Computed values

- reaction SiF3-OAl(OH)2(H2O) + OH⁻ (aqueous Si–O cleavage, Al silicate cluster model), 3 further explicit waters, etchant at 1 mol/L, associative path: LC-ωPBE-D3(BJ)/SMD//B3LYP-D4 (remark: this method missed its lab check; no saddle was found, so a constrained structure stands in for it; includes the metal's uptake of water; the metal may hold too few waters; forms with a further bridge, which can be much lower, were left out) free energy of the Si–O bond-breaking transition state TS4 relative to the isolated reactants at 25 °C -33.5 kJ mol⁻¹
- the aqueous cleavage of the Si-O bond of Si(OH)F2-OSi(OH)3 (a cluster model of SiO2) by two HF, 3 further explicit waters, etchant at 1 mol/L, its parts already together, associative path: ωB97M-V/SMD//B3LYP-D4 (remark: this method missed its lab check; in ωB97M-V/SMD it lies below a neighboring minimum, so is no barrier from that side) G(TS4) − G(separated reactants) for H transfer at 25 °C -10.3 kJ mol⁻¹
- cleavage of the Si–N bond in the silicon nitride model cluster Si(NHSiH3)(NH2)2-NHSiH3 by aqueous HF2⁻ in the presence of NH4⁺, 3 further explicit waters, etchant at 1 mol/L, its parts already together, associative path: r²SCAN-D4/SMD//B3LYP-D4 (remark: this method missed its lab check; in ωB97M-V/SMD it lies below a neighboring minimum, so is no barrier from that side) G(TS4) − G(separated reactants) for H transfer at 25 °C -35.1 kJ mol⁻¹
- the aqueous cleavage of the Ti-O bond of Ti(OH)3-OTi(OH)3 (a cluster model of TiO2) by HO2⁻ (keeping its O-O bond), 3 further explicit waters, etchant at 1 mol/L, a path on which the metal first binds the new group: r²SCAN-D4/SMD//B3LYP-D4 (remark: this method missed its lab check; includes the metal's uptake of water; the metal may hold too few waters; forms with a further bridge, which can be much lower, were left out) free energy of the Ti–O bond-breaking transition state TS4 relative to the isolated reactants at 25 °C -45.7 kJ mol⁻¹
- aqueous cleavage of the Si-Si bond of SiH2(NH2)-SiH3 (a cluster model of silicon-rich nitride) by HF, 3 further explicit waters, etchant at 1 mol/L, associative path: DLPNO-CCSD(T)/CBS//B3LYP-D4 plus ωB97M-V/SMD solvation (remark: this method missed its lab check; in ωB97M-V/SMD it lies below a neighboring minimum, so is no barrier from that side) ΔG(TS4) vs. separated reactants (2 H transfers, 25 °C) 34.0 kJ mol⁻¹
- aqueous Si–O cleavage reaction between NH2OH (reacting at its O site) and SiF3-OSiH3 (a molecular model of SiO2), 3 further explicit waters, etchant at 1 mol/L, associative path: ωB97M-V/C-PCM//B3LYP-D4 (remark: this method missed its lab check; in ωB97M-V/SMD it lies below a neighboring minimum, so is no barrier from that side) ΔG(TS4) vs. separated reactants (2 H transfers, 25 °C) 30.2 kJ mol⁻¹, Gibbs free energy of TS5 (H transfer) relative to the separated reactants at 25 °C 25.7 kJ mol⁻¹
- Ge–N bond scission in GeF3-NHGe(OH)3 (oxidized Ge nitride surface cluster) by aqueous H2O2 with retention of the O–O bond, 3 further explicit waters, etchant at 1 mol/L, associative path: PBE0-D3(BJ)/SMD//B3LYP-D4 (remark: this method missed its lab check) ΔG‡(TS4) vs. separated reactants, Ge-O forms, H transfer, 25 °C -3.5 kJ mol⁻¹, ΔG(separated reactants → adduct Int4) at 25 °C -38.7 kJ mol⁻¹, relative Gibbs energy of intermediate 5 (adduct, 25 °C, separated reactants = 0) -39.5 kJ mol⁻¹, ΔGPC relative to isolated reactants (T = 25 °C) -38.6 kJ mol⁻¹
- Si–O bond scission in SiF3-OSiH3, a molecular model of SiO2, via acidic hydrolysis with H3O⁺ in water, 6 further explicit waters, etchant at 1 mol/L, associative path: r²SCAN-D4/SMD//B3LYP-D4 (remark: this method missed its lab check; no saddle was found, so a constrained structure stands in for it; probably too high, as the hydronium must stay beside the bond) free energy of the Si–O bond-breaking transition state TS4 relative to the isolated reactants at 25 °C 36.8 kJ mol⁻¹
- reaction SiF3-OGa(OH)2(H2O) + HF (aqueous Si–O cleavage, Ga silicate cluster model), 3 further explicit waters, etchant at 1 mol/L, associative path: r²SCAN-D4/SMD//B3LYP-D4 (remark: this method missed its lab check; in ωB97M-V/SMD it lies below a neighboring minimum, so is no barrier from that side; includes the metal's uptake of water; the metal may hold too few waters; forms with a further bridge, which can be much lower, were left out) G(TS4) − G(separated reactants) for H transfer at 25 °C -41.0 kJ mol⁻¹
- HF2⁻-induced splitting of SiF3-NHSi(CH3)3 (SiCN model cluster) at its Si–N bond under aqueous conditions, 3 further explicit waters, etchant at 1 mol/L, associative path: PBE0-D3(BJ)/SMD//B3LYP-D4 (remark: this method missed its lab check) free-energy change at 25 °C on going from the separated reactants to the fourth transition state (in which Si–N breaks and H is transferred) -4.1 kJ mol⁻¹, ΔGPC relative to isolated reactants (T = 25 °C) -70.7 kJ mol⁻¹
- the aqueous cleavage of the Si-N bond of SiF3-N(SiH3)2 (a cluster model of silicon nitride) by F⁻, 6 further explicit waters, etchant at 1 mol/L, associative path: ωB97M-V/SMD//B3LYP-D4 (remark: this method missed its lab check) free energy of the Si–N bond-breaking transition state TS4 relative to the isolated reactants at 25 °C -38.7 kJ mol⁻¹, ΔGPC relative to isolated reactants (T = 25 °C) -62.7 kJ mol⁻¹
- OH⁻-induced splitting of SiF3-OSi(OH)3 (SiO2 model cluster) at its Si–O bond under aqueous conditions, 4 further explicit waters, etchant at 1 mol/L, associative path: PBE0-D3(BJ)/SMD//B3LYP-D4 (remark: this method missed its lab check) free energy of the fourth TS referenced to the isolated reactants, Si-O breaking, 2 H transferred, T = 25 °C -18.1 kJ mol⁻¹, ΔGPC relative to isolated reactants (T = 25 °C) -74.2 kJ mol⁻¹
- wet-etch step in which HF and H3O⁺ cleave the Si-O bond of Si(CH2CH2CF3)(OH)2-OSiH3, a cluster representing a low-κ film or a silane monolayer, in aqueous solution, 3 further explicit waters, etchant at 1 mol/L, its parts already together, associative path: LC-ωPBE-D3(BJ)/SMD//B3LYP-D4 (remark: this method missed its lab check) free energy of the Si–O bond-breaking transition state TS4 relative to the isolated reactants at 25 °C 54.4 kJ mol⁻¹, ΔGPC relative to isolated reactants (T = 25 °C) 26.2 kJ mol⁻¹
- HF2⁻-induced splitting of In(OH)2(H2O)-AsH2 (InAs model cluster) at its In–As bond under aqueous conditions, 3 further explicit waters, etchant at 1 mol/L, a path on which the metal first binds the new group: ωB97M-V/C-PCM//B3LYP-D4 (remark: this method missed its lab check; the vibrations don't confirm a saddle; includes the metal's uptake of water; the metal may hold too few waters) free energy of the In–As bond-breaking transition state TS4 relative to the isolated reactants at 25 °C 4.2 kJ mol⁻¹
- F⁻-assisted aqueous-phase H2O2 oxidation of Si-H in SiF3-H, 3 further explicit waters, etchant at 1 mol/L, its parts already together, multistep oxidation: DLPNO-CCSD(T)/CBS//B3LYP-D4 plus ωB97M-V/SMD solvation (remark: this method missed its lab check) ΔG‡(TS4) vs. separated reactants, Si-F forms, H transfer, 25 °C 31.0 kJ mol⁻¹, ΔG(separated reactants → adduct Int4) at 25 °C 25.3 kJ mol⁻¹, Gibbs energy of the fifth transition state relative to the separated reactants (H-O forms, Si-H breaks and O-O breaks, 25 °C) 47.3 kJ/mol, ΔGPC relative to isolated reactants (T = 25 °C) -495.4 kJ mol⁻¹
- the aqueous cleavage of the Si-O bond of SiF3-OSi(NH2)3 (a cluster model of silicon oxynitride) by H3PO4, 3 further explicit waters, etchant at 1 mol/L, associative path: PBE0-D3(BJ)/SMD//B3LYP-D4 (remark: this method missed its lab check) G(TS4) − G(separated reactants) for H transfer at 25 °C -8.7 kJ mol⁻¹, ΔG(separated reactants → adduct Int4) at 25 °C -11.7 kJ mol⁻¹, G(TS5, Si–O cleavage) − G(separated reactants) at 25 °C -6.2 kJ mol⁻¹, ΔGPC relative to isolated reactants (T = 25 °C) -31.7 kJ mol⁻¹